First-principles data

According to r2SCAN with HSE06 band edges, V on Ti's site in Y4Ti3GeO14 (R-3m) has a no-phonon line energy for hole trapping by the defect in charge state 0 of 2.35 eV, a Franck–Condon shift for hole capture at charge 0 of 0.84 eV, a mean phonon energy E_ph for capture of a hole by the 0 charge state of 74 meV, a Huang–Rhys factor S (lower bound, hole capture, q = 0) of 11.3, a ΔE_b (classical, nonradiative hole capture, q = 0) of 0.69 eV and an emission peak energy for radiative hole capture in charge state 0 of 1.52 eV. According to DFT-r2SCAN, the (001) surface of KNd2CuS4 (Cmcm) (ending in S over Nd, from the bulk band edges) (remark: 4f levels left out) has an ionisation energy of 5.12 eV. According to DFT-r2SCAN, a (001)-oriented TiCoNiIr surface (No. 47) (top layer TiIr, then CoNi) has a work function of 5.05 eV. According to DFT-HSE06, Ga on Al's site next to Sc on Al's site in wurtzite AlN (P63mc) (remark: shallow levels aren't counted) has an only stable defect charge of 0 e. According to PBE0, N-site C paired with a H interstitial defect in zincblende BN has an E_b ((C_{N}-H_{i})⁰ from C_{N}⁻ + H_{i}⁺, energy cost of separating the pair) of 2.30 eV and an E_b ((C_{N}-H_{i})²⁻ from C_{N}⁻ + H_{i}⁻, energy cost of separating the pair) of -0.60 eV. At the DFT-HSE06 level, the (110) surface of Sr5Al2As6 (Pbam) (ending in half a plane of Sr over As, from the bulk band edges) shows an electron affinity of 2.02 eV. According to r2SCAN with HSE06 band edges, interstitial H in YB3O6 (Ibam) (in the growth that favours it most) (remark: further charges may be stable) has a formation energy with the Fermi level at midgap of 1.96 eV. At the r2SCAN+rVV10 level, a neutral Te vacancy in GeAs2Te4 (No. 166) (site 6c at 0 0 0.13, Te-rich) shows an energy of formation of 1.18 eV. At the DFT-HSE06 level, a (11-20)-oriented Cs3B6H12Se4Br surface (No. 186) (top layer 2 H, then Cs, from the bulk band edges) shows an electron affinity of 0.26 eV. At the r2SCAN+rVV10 level, a (013)-oriented Rb2CuBr3 surface (No. 62) (top layer Cu, then Rb) shows a direction-averaged surface stress (tensile positive) of 0.1 N/m. At the r2SCAN+rVV10 with HSE06 band edges level, Al-site Ni in ordered AlSb0.5As0.5 (No. 122) shows an emission FWHM at 300 K for electron capture in charge state 0 of 0.21 eV. According to DFT-r2SCAN, a (10-1)-oriented Mg4TiN4 surface (No. 2) (top layer Mg, then N, Mg, N, Mg and MgN) has a change in distance of the outermost Mg atoms from the slab midplane on relaxation of -0.16 Å. According to r2SCAN+rVV10 with HSE06 band edges, Sn on As's site in As2SeS2 (P21/c) (site 4e at 0.29 0.67 0.98) has a donor level (+/0) above E_v of 0.31 eV, a donor level (+/0) below E_c of 1.48 eV, an acceptor level (0/−) above E_v of 0.75 eV and an acceptor level (0/−) below E_c of 1.04 eV. At the DFT-r2SCAN level, a (001)-oriented CaCuF4 surface (No. 140) (top layer a half layer of Cu, then 2 F) shows an E_surf of 0.67 J/m2. At the DFT-r2SCAN level, a (110)-oriented Ho2Pd2In surface (No. 127) (top layer a half layer of Ho, then 2 In and, on the other side, top layer a half layer of Ho, then Pd) shows an average surface energy of 1.37 J/m2 and an average tensile surface stress (τ_11 + τ_22)/2 of 1.1 N/m. According to r2SCAN with HSE06 band edges, O-site C in Li4GeO4 (No. 63) (site 8g at 0.2 0.54 0.25) (remark: further charges may be stable) has an emission FWHM at 300 K for electron capture in charge state +2 of 0.85 eV. According to DFT-HSE06, Ba-site K in Ba3Bi2(PO4)4 (No. 15) (site 8f at 0.22 0.06 0.77) (remark: further charges may be stable) has an acceptor level (0/−) above E_v of 0.73 eV and an acceptor level (0/−) below E_c of 4.80 eV. At the r2SCAN+rVV10 level, a (011)-oriented YMgScSe4 surface (No. 74) (top layer a half layer of Y, then Mg) shows an E_surf of 0.83 J/m2. According to r2SCAN with HSE06 band edges, a H interstitial defect in AgAlSeS (No. 9) has a ZPL energy for electron capture by the 0 charge state of 1.43 eV, a reorganisation energy λ for electron capture by a centre of charge 0 of 1.13 eV, an average phonon energy for electron capture in charge state 0 of 28 meV, a Huang–Rhys factor S (lower bound, electron capture, q = 0) of 40.3 and a classical ΔE_b for nonradiative electron capture at charge 0 of 0.02 eV. At the DFT-HSE06 level, In-site Mg in Sc3InS6 (No. 146) shows a transition level (+/−) above E_v of 0.49 eV and a transition level (+/−) below E_c of 1.91 eV. At the r2SCAN+rVV10 level, the (100) surface of Ag2SnTeSe2 (Cmc21) (ending in AgSe over SnTe) shows a change in distance of the outermost Se atoms from the slab midplane on relaxation of 0.05 Å and a change in distance of the outermost Ag atoms from the slab midplane on relaxation of -0.62 Å. At the DFT-HSE06 level, Sb on Ge's site in BaCu2GeSe4 (P3121) shows a donor level (+/0) above E_v of 0.97 eV, a donor level (+/0) below E_c of 0.70 eV, an acceptor level (0/−) above E_v of 1.29 eV and an acceptor level (0/−) below E_c of 0.38 eV. At the DFT-HSE06 level, the random-alloy phase of LaDyO3 (No. 206) (remark: 4f levels left out) shows a calculated lowest direct bandgap of 5.25 eV and a calculated E_g bowing factor of 0.59 eV. According to r2SCAN+rVV10, Pb2CdO2I2 (No. 12) has a layer thickness z_max − z_min from atomic coordinates of 4.50 Å, a bulk layer spacing d of 7.06 Å and a shortest interlayer contact of 3.91 Å.